CaNi2Sn3 (No. 12) by r2SCAN => computed fundamental gap including spin–orbit effects 0.00 eV